Computed values

(11-20)-oriented AlGa<sub>2</sub>AsSb<sub>2</sub> surface (No. 156), 6.5 Å film by PET-OMat-S (machine-learned potential) -> surface energy σ 0.49 J m-2
(11-20)-oriented InYN<sub>2</sub> surface (No. 166), 3.4 Å film by PET-OMAD-S (machine-learned potential) -> surface energy σ 1.53 J m-2
titanium dioxide (TiO<sub>2</sub>) (No. 152), (10-11) facet, 3.9 Å film by DFT-PBE -> surface energy σ 0.53 J m-2 [measured: TiO2 (rutile, P42/mnm): mean surface energy = 2.2 J/m² (calorimetry)]
zirconia (ZrO<sub>2</sub>) (No. 137), (100) facet, 9.1 Å film by WC (remark: doubtful: it includes the strain energy of another functional's geometry) -> surface energy σ 1.59 J m-2 [measured: ZrO2 (tetragonal, P42/nmc): mean surface energy = 0.9 J/m² (powder, nanostructure, surface enthalpy, nanocrystalline, area from XRD crystallite size, oxide melt solution calorimetry)]
rhombohedral Sb (R-3m), (0001) surface, 14.7 Å film by PET-OMAD-S (machine-learned potential) -> surface energy σ 0.28 J m-2
(11-20)-oriented WC-type niobium nitride surface (No. 187), 5.9 Å film by PET-MAD-S 1.6 (machine-learned potential) -> surface energy σ 3.23 J m-2
(10-10)-oriented Sn<sub>2</sub>CuAu surface (No. 164), 14.7 Å film by DFT-PBE (remark: doubtful: it includes the strain energy of another functional's geometry) -> surface energy σ 0.66 J m-2
(001)-oriented delta′-dititanium nitride surface, 6.6 Å film by PET-OMat-S (machine-learned potential) -> surface energy σ 1.83 J m-2
(100)-oriented MnMo surface (No. 65), 7.8 Å film by DFT-PBE -> surface energy σ 2.44 J m-2
(11-20)-oriented Zn<sub>3</sub>SeTe<sub>2</sub> surface (No. 156), 8.4 Å film by DFT-PBEsol -> surface energy σ 0.31 J m-2
(11-20)-oriented wurtzite zinc selenide surface (No. 186), 6.1 Å film by Stillinger-Weber (force field) -> surface energy σ 0.95 J m-2 [measured: ZnSe (F-43m): surface energy = 0.6 J/m² ((110) face, fracture energy, fracture experiments)]
(100)-oriented RuTiO<sub>4</sub> surface (No. 65), 9.7 Å film by PET-OMat-S (machine-learned potential) -> surface energy σ 1.01 J m-2
(11-20)-oriented GaIn<sub>2</sub>P<sub>3</sub> surface (No. 156), 4.1 Å film by PBE+D3 (remark: doubtful: it includes the strain energy of another functional's geometry) -> surface energy σ 0.68 J m-2
(10-10)-oriented NiAs-type magnesium telluride surface (No. 194), 10.9 Å film by DFT-r2SCAN -> surface energy σ 0.48 J m-2
(001)-oriented rutile vanadium dioxide surface (No. 136), 5.4 Å film by DFT (LDA) -> surface energy σ 1.53 J m-2
(110)-oriented B2 CoHf surface, 4.5 Å film by DFT-PBE -> surface energy σ 1.61 J m-2
aluminum arsenide (AlAs), (110) facet, 4.0 Å film by r2SCAN+D3(BJ) -> surface energy σ 0.81 J m-2
(100)-oriented TiHfN<sub>2</sub> surface (No. 129), 4.7 Å film by SCAN (remark: doubtful: it includes the strain energy of another functional's geometry) -> surface energy σ 2.97 J m-2
(111)-oriented alpha-iron surface, 4.8 Å film by RPBE (remark: doubtful: it includes the strain energy of another functional's geometry) -> surface energy σ 2.54 J m-2 [measured: Fe (bcc, Im-3m): mean surface energy = 2.1 J/m²]
(10-10)-oriented hcp osmium surface, 14.2 Å film by DFT-PBE (remark: doubtful: it includes the strain energy of another functional's geometry) -> surface energy σ 3.46 J m-2
zinc germanium nitride (ZnGeN<sub>2</sub>) (No. 160), (11-20) facet, 4.8 Å film by SevenNet-0 (machine-learned potential) -> surface energy σ 1.12 J m-2
(111)-oriented antifluorite potassium sulfide surface, 4.3 Å film by DFT (LDA) -> surface energy σ 0.29 J m-2
rock-salt MgS (Fm-3m), (001) surface, 13.1 Å film by DFT (LDA) (remark: doubtful: it includes the strain energy of another functional's geometry) -> surface energy σ 0.60 J m-2
(11-20)-oriented Al<sub>2</sub>SbP surface (No. 160), 6.2 Å film by DFT-r2SCAN (remark: doubtful: it includes the strain energy of another functional's geometry) -> surface energy σ 0.74 J m-2